DFT results

Crystal, Case, Functional, Remark, Result
"tin-doped Hf0.5Zr0.5O2 in the polar Pca2_1 phase, Sn on 6.25% of cation sites", "single-domain (001) epitaxial film at 0% in-plane biaxial strain, single Hf15Zr15Sn2O64 SQS, 1 ∥ long axis, 3 ∥ polarization defined relative to the fluorite phase", DFT-LDA, not checked against measurements, elastic tensor component C11 395 GPa; elastic tensor component C22 401 GPa; elastic tensor component C33 383 GPa; elastic tensor component C23 133 GPa; elastic tensor component C13 120 GPa; elastic tensor component C12 161 GPa
"SiH3(NMe2) adsorbed on hydroxylated monoclinic HfO2(-111), with 2.3 terminal OH and 2.3 bridging OH per nm²", "non-dissociative adsorption, θ = 0.76 nm⁻²", ωB97M-V//r²SCAN+rVV10, not checked against measurements, binding energy to the surface (negative if bound) -1.52 eV